Simulation summary

According to r²SCAN+rVV10, a C atom (in C4H10O3P; bonded to 2 H, C and P) of reacted BuPO3H2 (split into C4H10O3P (on Si) and H (on O)) on dried amorphous SiO2 substrate with exposed, strained silicon sites and 1.4 × 10¹⁴ free OH groups per cm² (adsorption density 0.69 nm⁻²) (remark: one small patch, and a learned potential made the glass; the surface is metastable, as it has a lower form; other products may be lower) has an interatomic distance between bonded C and H atoms of 1.09 Å, a C-C bond distance of 1.53 Å, an interatomic distance between bonded C and P atoms of 1.78 Å and a vertical position with respect to the top non-H surface atom prior to adsorption of 2.5 Å.